Computed values

compound & space group & functional & result \\
\hline
NiGe2 (nickel digermanide) & Cmce & DFT (r2SCAN) & per-atom electron population of the occupied Ni(3d) states 8.9; normalized first moment of the occupied Ni 3d projected density of states about E_F -2.66 eV; per-atom electron population of the occupied Ge(4s) states 1.5; normalized first moment of the occupied Ge 4s projected density of states about E_F -8.86 eV; per-atom electron population of the occupied Ge(4p) states 2.7; normalized first moment of the occupied Ge 4p projected density of states about E_F -4.50 eV \\
Cl3I3Zr2 & Amm2 & r²SCAN+rVV10 & per-atom electron population of the occupied Zr(4d) states 2.6; zirconium 4d band centre (filled states only, valence band top at zero) -3.88 eV; per-atom electron population of the occupied I(5p) states 5.2; iodine 5p band centre (filled states only, valence band top at zero) -3.88 eV; per-atom electron population of the occupied Cl(3p) states 5.4; chlorine 3p band centre (filled states only, valence band top at zero) -5.28 eV \\